Simulation summary

crystal & space group & case & theory & result \\
\hline
IrPt$_{10}$Rh & #139 & (001) in-plane biaxial strain of +1.5% & DFT-HSE06 & density of states within about 0.4 eV of the Fermi level 1.114 states/eV per atom; energy relative to the unstrained cell 4.911 meV/atom; mean in-plane stress, positive in tension 3.355 GPa \\
CdGeRu$_3$Si & #139 & - & DFT-r2SCAN & volume 14.1 Å³ per atom \\